Mo2Ni3P (P63/mmc): calculated and measured properties

### Density
| source | value | notes |
|---|---|---|
| expt. | 9.15 g/cm³ | MgZn2 type, X-ray density, X-ray diffraction |
| DFT-PBEsol | 9.464 g/cm³ | calculated |
| DFT-r2SCAN | 9.34 g/cm³ | calculated |

### Lattice constant a
| source | value | notes |
|---|---|---|
| expt. | 4.688 Å | MgZn2 type, X-ray diffraction |
| DFT-PBE | 4.749 Å | calculated |
| DFT-PBEsol | 4.697 Å | calculated |

### Lattice constant c
| source | value | notes |
|---|---|---|
| expt. | 7.601 Å | MgZn2 type, X-ray diffraction |
| DFT-PBE | 7.386 Å | calculated |
| DFT-PBEsol | 7.317 Å | calculated |